First-principles data

| formula | system | functional | remark | energy of the molecule beside the bond before it reacts (relative to the free gas and the empty glass) [eV] |
|---|---|---|---|---|
| amorphous Si4O5N2 | reaction Si-O + HCl → Si-Cl + H-O of one molecule with one Si-O bond, at one 1.64 Å bond picked as typical, with the attacked Si bonded to 3 O and 1 N, and the leaving O to 2 Si at an angle of 117° to the bond | rev-vdW-DF2 on r2SCAN+rVV10 geometries | not checked against measurements; a learned potential made the glass | 0.99 |
| ZrSiO4 in the amorphous state | reaction Zr-O + NH3 → Zr-NH2 + H-O of one molecule with one Zr-O bond, at one 1.99 Å bond picked as typical, with the attacked Zr bonded to 6 O, and the leaving O to 3 Zr at angles of 107° and 119° to the bond | PBE0-D3(BJ) on r2SCAN+rVV10 geometries | not checked against measurements; a learned potential made the glass; other bonds change too; the search is unsure in glasses with a metal | 0.13 |
| CaMgSi2O6 in the amorphous state | reaction Mg-O + NH3 → Mg-NH2 + H-O of one molecule with one Mg-O bond, at one 1.99 Å bond picked as typical, with the attacked Mg bonded to 5 O, and the leaving O to 1 Si, 1 Mg and 1 Ca at angles of 101° and 114° to the bond | r2SCAN on r2SCAN+rVV10 geometries | not checked against measurements; a learned potential made the glass; other bonds change too; the search is unsure in glasses with a metal | 0.13 |
| amorphous As2Se3 | reaction As-As + HF → As-F + H-As of one molecule with one As-As bond, at one 2.57 Å bond picked for a low transition state, with the attacked As bonded to 2 Se and 1 As, and the leaving As to 2 Se and 1 As at angles of 93° and 104° to the bond | r2SCAN on r2SCAN+rVV10 geometries | not checked against measurements; a learned potential made the glass | -0.20 |
| SiCO glass without hydrogen (carbon content 9 at.%, represented by Si42C10O64) | reaction Si-C + HCl → Si-Cl + H-C of one molecule with one Si-C bond, at one 1.88 Å bond picked for a low product, with the attacked Si bonded to 3 O and 1 C, and the leaving C to 4 Si at angles of 108°, 110° and 128° to the bond | r2SCAN on r2SCAN+rVV10 geometries | not checked against measurements; the glass is a bond-switching model | -0.22 |
| Al3O3N in the amorphous state | reaction Al-N + NH3 → Al-NH2 + H-N of one molecule with one Al-N bond, at one 1.88 Å bond picked for a low transition state and for a low product, with the attacked Al bonded to 4 O and 1 N, and the leaving N to 4 Al at angles of 89°, 109° and 110° to the bond | r2SCAN+rVV10 | not checked against measurements; a learned potential made the glass; other bonds change too; the search is unsure in glasses with a metal | 0.40 |
| SrTiO3 in the amorphous state | reaction Sr-O + NH3 → Sr-NH2 + H-O of one molecule with one Sr-O bond, at one 2.54 Å bond picked for a low transition state, with the attacked Sr bonded to 6 O, and the leaving O to 1 Ti and 3 Sr at angles of 98°, 109° and 133° to the bond | rev-vdW-DF2 on r2SCAN+rVV10 geometries | not checked against measurements; a learned potential made the glass; other bonds change too; the search is unsure in glasses with a metal | -0.19 |
| hydrogenated amorphous SiC with 42 atomic percent hydrogen (simulated as Si40C44H60) | reaction Si-H + CH3OH → Si-OCH3 + H2 of one molecule with one Si-H bond, at one 1.49 Å bond picked as typical, with the attacked Si bonded to 1 H and 3 C, and the leaving H to 1 Si | rev-vdW-DF2 on r2SCAN+rVV10 geometries | not checked against measurements; the glass is a bond-switching model | 0.73 |